First-principles data

palladium sulfide (Pd3S) (space group No. 63), electrons by HSE06 with spin–orbit coupling -> S (600 K, doping 1e+18 cm⁻³) 3 μV/K, S (600 K, doping 1e+19 cm⁻³) 3 μV/K, S (600 K, doping 1e+20 cm⁻³) 1 μV/K, S (600 K, doping 1e+21 cm⁻³) -15 μV/K
Sn4TeSe2S (space group P2/m), holes by r2SCAN with spin–orbit coupling (remark: The undoped crystal's own electrons and holes change the coefficient by 10 μV/K or more up to 10¹⁹ per cm³ at 300 K, up to 10²⁰ at 600 K and up to 10²⁰ at 900 K, and the second set's often at heavier doping and lower temperature too. Those values, of which some even have their sign reversed, hang on the overlap, and on giving electrons and holes the same relaxation time. r2SCAN can close a real gap. HSE06 gives these bands no gap) -> S (600 K, doping 1e+18 cm⁻³) -31 μV/K, S (600 K, doping 1e+19 cm⁻³) -21 μV/K, S (600 K, doping 1e+20 cm⁻³) 88 μV/K, S (600 K, doping 1e+21 cm⁻³) 79 μV/K
wurtzite-stannite copper zinc silicon selenide, electrons by r2SCAN with spin–orbit coupling -> S (600 K, doping 1e+18 cm⁻³) -341 μV/K, S (600 K, doping 1e+19 cm⁻³) -162 μV/K, S (600 K, doping 1e+20 cm⁻³) -77 μV/K
Ba2Ag2AsP (space group No. 187), holes by HSE06 with spin–orbit coupling -> S (600 K, doping 1e+18 cm⁻³) 453 μV/K, S (600 K, doping 1e+19 cm⁻³) 266 μV/K, S (600 K, doping 1e+20 cm⁻³) 117 μV/K
SrCaSn2Te4 (space group P2/m), holes by HSE06 with spin–orbit coupling -> S (600 K, doping 1e+18 cm⁻³) 442 μV/K, S (600 K, doping 1e+19 cm⁻³) 255 μV/K, S (600 K, doping 1e+20 cm⁻³) 126 μV/K, S (600 K, doping 1e+21 cm⁻³) 57 μV/K
sodium beryllium arsenide (NaBeAs) (space group No. 194), holes by r2SCAN with spin–orbit coupling -> S (600 K, doping 1e+18 cm⁻³) 578 μV/K, S (600 K, doping 1e+19 cm⁻³) 382 μV/K, S (600 K, doping 1e+20 cm⁻³) 204 μV/K, S (600 K, doping 1e+21 cm⁻³) 86 μV/K
TeSe2 (space group No. 4), electrons by HSE06 with spin–orbit coupling -> S (600 K, doping 1e+18 cm⁻³) -618 μV/K, S (600 K, doping 1e+19 cm⁻³) -421 μV/K, S (600 K, doping 1e+20 cm⁻³) -235 μV/K, S (600 K, doping 1e+21 cm⁻³) -85 μV/K
strontium hafnium oxide (Sr6HfO8) (space group No. 225), holes by HSE06 with spin–orbit coupling -> S (600 K, doping 1e+18 cm⁻³) 840 μV/K, S (600 K, doping 1e+19 cm⁻³) 642 μV/K, S (600 K, doping 1e+20 cm⁻³) 444 μV/K, S (600 K, doping 1e+21 cm⁻³) 246 μV/K
RhAs3 (rhodium triarsenide) (space group No. 204), holes by HSE06 with spin–orbit coupling -> S (600 K, doping 1e+18 cm⁻³) 58 μV/K, S (600 K, doping 1e+19 cm⁻³) 83 μV/K
CaMo2O7 (space group P21), holes by r2SCAN with spin–orbit coupling (remark: The holes are so heavy that they may hop rather than move in bands, which the calculation assumes) -> S (600 K, doping 1e+18 cm⁻³) 864 μV/K, S (600 K, doping 1e+19 cm⁻³) 665 μV/K, S (600 K, doping 1e+20 cm⁻³) 467 μV/K, S (600 K, doping 1e+21 cm⁻³) 268 μV/K
zinc gallate spinel, holes by HSE06 with spin–orbit coupling -> S (600 K, doping 1e+18 cm⁻³) 851 μV/K, S (600 K, doping 1e+19 cm⁻³) 653 μV/K, S (600 K, doping 1e+20 cm⁻³) 455 μV/K, S (600 K, doping 1e+21 cm⁻³) 257 μV/K
GaAlF6 (space group R-3), electrons by r2SCAN with spin–orbit coupling -> S (600 K, doping 1e+18 cm⁻³) -513 μV/K, S (600 K, doping 1e+19 cm⁻³) -317 μV/K, S (600 K, doping 1e+20 cm⁻³) -139 μV/K
La2YScO6 (space group P21/c), holes by r2SCAN with spin–orbit coupling -> S (600 K, doping 1e+18 cm⁻³) 805 μV/K, S (600 K, doping 1e+19 cm⁻³) 606 μV/K, S (600 K, doping 1e+20 cm⁻³) 408 μV/K, S (600 K, doping 1e+21 cm⁻³) 213 μV/K
C14H16N14Zn (space group No. 12), holes by r2SCAN with spin–orbit coupling (remark: The holes are so heavy that they may hop rather than move in bands, which the calculation assumes) -> S (600 K, doping 1e+18 cm⁻³) 748 μV/K, S (600 K, doping 1e+19 cm⁻³) 550 μV/K, S (600 K, doping 1e+20 cm⁻³) 351 μV/K, S (600 K, doping 1e+21 cm⁻³) 145 μV/K
Y2Si(PO4)2(P2O7) (space group No. 18), holes by HSE06 with spin–orbit coupling -> S (600 K, doping 1e+18 cm⁻³) 739 μV/K, S (600 K, doping 1e+19 cm⁻³) 540 μV/K, S (600 K, doping 1e+20 cm⁻³) 343 μV/K, S (600 K, doping 1e+21 cm⁻³) 152 μV/K
tin tantalum oxide (Sn2Ta2O7) (space group No. 227), electrons by HSE06 with spin–orbit coupling -> S (600 K, doping 1e+18 cm⁻³) -756 μV/K, S (600 K, doping 1e+19 cm⁻³) -557 μV/K, S (600 K, doping 1e+20 cm⁻³) -360 μV/K, S (600 K, doping 1e+21 cm⁻³) -172 μV/K
cesium copper scandium telluride (CsCu2Sc3Te6) (space group No. 12), holes by HSE06 with spin–orbit coupling -> S (600 K, doping 1e+18 cm⁻³) 357 μV/K, S (600 K, doping 1e+19 cm⁻³) 249 μV/K, S (600 K, doping 1e+20 cm⁻³) 98 μV/K
CsSbF6 (cesium hexafluoroantimonate) (space group No. 148), holes by r2SCAN with spin–orbit coupling (remark: The holes are so heavy that they may hop rather than move in bands, which the calculation assumes) -> S (600 K, doping 1e+18 cm⁻³) 926 μV/K, S (600 K, doping 1e+19 cm⁻³) 728 μV/K, S (600 K, doping 1e+20 cm⁻³) 529 μV/K, S (600 K, doping 1e+21 cm⁻³) 331 μV/K
Sr(OH)Cl (space group P63mc), electrons by r2SCAN with spin–orbit coupling -> S (600 K, doping 1e+18 cm⁻³) -471 μV/K, S (600 K, doping 1e+19 cm⁻³) -276 μV/K, S (600 K, doping 1e+20 cm⁻³) -108 μV/K
bismuth copper oxide (BiCuO3) (space group No. 62), electrons by r2SCAN with spin–orbit coupling (remark: The undoped crystal's own electrons and holes change the coefficient by 10 μV/K or more up to 10¹⁸ per cm³ at 600 K and up to 10¹⁹ at 900 K, and the second set's often at heavier doping and lower temperature too. Those values hang on the gap, and on giving electrons and holes the same relaxation time. r2SCAN usually makes a gap too narrow. HSE06 gives these bands a gap of 1.58 eV) -> S (600 K, doping 1e+18 cm⁻³) -627 μV/K, S (600 K, doping 1e+19 cm⁻³) -572 μV/K, S (600 K, doping 1e+20 cm⁻³) -376 μV/K, S (600 K, doping 1e+21 cm⁻³) -182 μV/K
monoclinic Ba2BiTaO6, electrons by r2SCAN with spin–orbit coupling -> S (600 K, doping 1e+18 cm⁻³) -569 μV/K, S (600 K, doping 1e+19 cm⁻³) -376 μV/K, S (600 K, doping 1e+20 cm⁻³) -211 μV/K, S (600 K, doping 1e+21 cm⁻³) -94 μV/K
calcium cadmium arsenide (Ca2CdAs2) (space group No. 36), electrons by HSE06 with spin–orbit coupling -> S (600 K, doping 1e+18 cm⁻³) -422 μV/K, S (600 K, doping 1e+19 cm⁻³) -251 μV/K, S (600 K, doping 1e+20 cm⁻³) -145 μV/K, S (600 K, doping 1e+21 cm⁻³) -67 μV/K
Al2SbP (space group No. 115), holes by HSE06 with spin–orbit coupling -> S (600 K, doping 1e+18 cm⁻³) 511 μV/K, S (600 K, doping 1e+19 cm⁻³) 324 μV/K, S (600 K, doping 1e+20 cm⁻³) 183 μV/K, S (600 K, doping 1e+21 cm⁻³) 99 μV/K
lanthanum bismuth telluride (La3BiTe3) (space group No. 148), holes by r2SCAN with spin–orbit coupling (remark: The undoped crystal's own electrons and holes change the coefficient by 10 μV/K or more up to 10¹⁹ per cm³ at 600 K and up to 10²⁰ at 900 K, and the second set's often at heavier doping and lower temperature too. Those values, of which some even have their sign reversed, hang on the gap, and on giving electrons and holes the same relaxation time. r2SCAN usually makes a gap too narrow. HSE06 gives these bands a gap of 0.49 eV) -> S (600 K, doping 1e+18 cm⁻³) 24 μV/K, S (600 K, doping 1e+19 cm⁻³) 340 μV/K, S (600 K, doping 1e+20 cm⁻³) 211 μV/K, S (600 K, doping 1e+21 cm⁻³) 55 μV/K
Zn2GaPN4 (space group No. 82), holes by r2SCAN with spin–orbit coupling -> S (600 K, doping 1e+18 cm⁻³) 737 μV/K, S (600 K, doping 1e+19 cm⁻³) 539 μV/K, S (600 K, doping 1e+20 cm⁻³) 344 μV/K, S (600 K, doping 1e+21 cm⁻³) 171 μV/K
LiLa2SbO6 (space group No. 14), holes by HSE06 with spin–orbit coupling -> S (600 K, doping 1e+18 cm⁻³) 812 μV/K, S (600 K, doping 1e+19 cm⁻³) 614 μV/K, S (600 K, doping 1e+20 cm⁻³) 416 μV/K, S (600 K, doping 1e+21 cm⁻³) 222 μV/K
Cd5TeS4 (space group No. 160), holes by HSE06 with spin–orbit coupling -> S (600 K, doping 1e+18 cm⁻³) 161 μV/K, S (600 K, doping 1e+19 cm⁻³) 248 μV/K, S (600 K, doping 1e+20 cm⁻³) 76 μV/K
InAlP2 (space group P-4m2), electrons by HSE06 with spin–orbit coupling -> S (600 K, doping 1e+18 cm⁻³) -557 μV/K, S (600 K, doping 1e+19 cm⁻³) -363 μV/K, S (600 K, doping 1e+20 cm⁻³) -197 μV/K, S (600 K, doping 1e+21 cm⁻³) -79 μV/K
CdPo (cadmium polonide) (space group No. 216), electrons by HSE06 with spin–orbit coupling -> S (600 K, doping 1e+18 cm⁻³) -63 μV/K, S (600 K, doping 1e+19 cm⁻³) -91 μV/K
yttrium zirconium fluoride (YZrF7) (space group No. 4), holes by HSE06 with spin–orbit coupling (remark: The holes are so heavy that they may hop rather than move in bands, which the calculation assumes) -> S (600 K, doping 1e+18 cm⁻³) 798 μV/K, S (600 K, doping 1e+19 cm⁻³) 600 μV/K, S (600 K, doping 1e+20 cm⁻³) 401 μV/K, S (600 K, doping 1e+21 cm⁻³) 201 μV/K
W3MoSe8 (space group P-6m2), holes by r2SCAN with spin–orbit coupling (remark: The undoped crystal's own electrons and holes change the coefficient by 10 μV/K or more up to 10¹⁸ per cm³ at 900 K, and the second set's often at heavier doping and lower temperature too. Those values hang on the gap, and on giving electrons and holes the same relaxation time. r2SCAN usually makes a gap too narrow. HSE06 gives these bands a gap of 1.31 eV) -> S (600 K, doping 1e+18 cm⁻³) 608 μV/K, S (600 K, doping 1e+19 cm⁻³) 411 μV/K, S (600 K, doping 1e+20 cm⁻³) 226 μV/K, S (600 K, doping 1e+21 cm⁻³) 70 μV/K
Ag2HgGeS4 (space group Pc), electrons by r2SCAN with spin–orbit coupling (remark: The undoped crystal's own electrons and holes change the coefficient by 10 μV/K or more up to 10¹⁸ per cm³ at 900 K, and the second set's often at heavier doping and lower temperature too. Those values hang on the gap, and on giving electrons and holes the same relaxation time. r2SCAN usually makes a gap too narrow. HSE06 gives these bands a gap of 1.54 eV) -> S (600 K, doping 1e+18 cm⁻³) -335 μV/K, S (600 K, doping 1e+19 cm⁻³) -157 μV/K, S (600 K, doping 1e+20 cm⁻³) -52 μV/K